Compound & Space group & Method & Bulk modulus B$_0$ [GPa] & experimental value \\
\hline
Ti$_2$ZrC$_3$ & Immm & DFT-PBEsol & 250 & - \\
VWGe$_2$Si$_2$ & P4/mmm & DFT-PBEsol & 187 & - \\
ScY$_3$Sb$_4$ & Pm$\bar{3}$m & DFT-PBEsol & 66 & - \\
rock-salt SrO & Fm-3m & DFT-PBE & 85 & bulk modulus 89.28 GPa (298 K, isothermal) \\